First-principles data

r2SCAN on r2SCAN+rVV10 geometries gives a freestanding HfO2 membrane with (001) faces and 6 cation layers, derived from the monoclinic P21/c polymorph (2×1 cell, bare, doped with 1 N for O and 1 F for O per 53 Å² cell, dopants in the middle layers) (remark: not checked against measurements) an energy of solution of N from HF and NH3, releasing H2O of 1.972 eV per N and a magnitude of the dopant-induced change in the vacuum potential step across the slab of 0.46 eV.
r2SCAN+rVV10 gives a free-standing (100) film of 6 cation layers cut from polar orthorhombic (Pca21) Hf0.5Zr0.5O2 (polar axis c, Hf and Zr in alternate planes, 1×2 cell, bare, doped with 1 N for O and 1 F for O per 51 Å² cell, dopants in the second cation layer at the face with the lower vacuum level before doping) (remark: not checked against measurements; the doped film is only metastable) an energy of solution of N from HF and NH3, releasing H2O of 1.884 eV per N and a change in the vacuum-level step ΔE_vac due to doping (high-E_vac minus low-E_vac surface, labeled before doping) of 0.37 eV.